Calculated properties

Q: What does SevenNet-l3i5 (machine-learned potential) give for TiCu2Al [P2/m] (remark: without LO-TO splitting)?
A: The highest zone-center phonon frequency is 390 cm⁻¹.

Task: estimate the PET-OMat-S (machine-learned potential) result for ordered TiSi0.5Ge0.5 [Cmmm, #65] (remark: without LO-TO splitting).
Answer: highest zone-center phonon frequency 367 cm⁻¹

Q: What does SevenNet-l3i5 (machine-learned potential) give for Be2Si2Bi3Sb [C2, #5] (remark: without LO-TO splitting)?
A: The highest zone-center phonon frequency is 414 cm⁻¹.

Q: What does PET-OMat-S (machine-learned potential) give for BaAgGa [P4/nmm] (remark: without LO-TO splitting)?
A: The highest zone-center phonon frequency is 134 cm⁻¹.